crystal  system  method  average nearest-neighbor distance [Å]  separation of the outermost nuclei along the surface normal [Å]  distance from a substituent to the closest unsubstituted atom of the slab [Å]
BaRhIn2  (001) slab, ~8 Å thick, outermost In replaced by Al  DFT (PBEsol)  2.639  6.155  2.463